First-principles data

crystal; symmetry; method; calculated band gap [eV]; observed
B2O3; Cmcm; HSE06; 7.36; B2O3 (amorphous): optical gap = 7.2 eV (UV absorption edge)
Ag2RuNbO6; R-3, No. 148; r2SCAN; 0.67; -
K2NaCoCl6; C2/m, No. 12; HSE06; 3.17; -
ordered Rb0.5NaLi0.5BeF4; P-3m1, No. 164; r2SCAN; 8.05; -